Calculated properties

Task: estimate the r2SCAN+rVV10 result for NO$_2$BiF$_6$ [Cmmm].
Answer: ρ 4.52 g/cc, decomposition energy ΔE$_d$ (compound minus competing phases) -55 meV atom⁻¹ and atomization energy per atom 3.32 eV/atom

Task: estimate the DFT (r2SCAN) result for TiN$_3$ [P4/nmm].
Answer: ρ 3.01 g/cc, decomposition energy ΔE$_d$ (compound minus competing phases) 150 meV atom⁻¹, atomization energy per atom 5.61 eV/atom and total DOS at the Fermi energy 0.33 per eV per atom

Q: What does DFT (r2SCAN) give for Ga$_4$Ge$_3$SiO$_8$N$_4$ [P2]?
A: The ρ is 5.81 g/cc, the decomposition energy ΔE$_d$ (compound minus competing phases) is 127 meV atom⁻¹ and the atomization energy per atom is 4.90 eV/atom.

Q: What does DFT (r2SCAN) give for anatase HfO$_2$?
A: The ρ is 8.32 g/cc, the decomposition energy ΔE$_d$ (compound minus competing phases) is 33 meV atom⁻¹ and the atomization energy per atom is 7.78 eV/atom.
In experiments on HfO2 (phase not stated), the cohesive energy is 7.815 eV per atom (heats of formation). In experiments on HfO2 (tetragonal, P42/nmc), the density is 10010 kg/m³.

Q: What does DFT (r2SCAN) give for TiZrN$_2$ [R$\bar{3}$m]?
A: The ρ is 6.43 g/cc, the decomposition energy ΔE$_d$ (compound minus competing phases) is 60 meV atom⁻¹, the atomization energy per atom is 6.87 eV/atom and the total DOS at the Fermi energy is 0.39 per eV per atom.

Task: estimate the DFT (r2SCAN) result for BaS$_9$ [C2].
Answer: ρ 2.37 g/cc and atomization energy per atom 3.34 eV/atom

Task: estimate the r2SCAN+rVV10 result for Zn$_4$Al$_{13}$O$_{26}$N$_2$F [P$\bar{1}$].
Answer: ρ 4.00 g/cc, decomposition energy ΔE$_d$ (compound minus competing phases) 71 meV atom⁻¹ and atomization energy per atom 5.76 eV/atom

Task: estimate the r2SCAN+rVV10 result for MgAg$_2$Te$_2$ [Fdd2].
Answer: ρ 5.98 g/cc, decomposition energy ΔE$_d$ (compound minus competing phases) 83 meV atom⁻¹ and atomization energy per atom 3.01 eV/atom